Calculations on Co5Pd in P-3m1, trigonal with LDA yield a net moment of 1.42 μB/atom.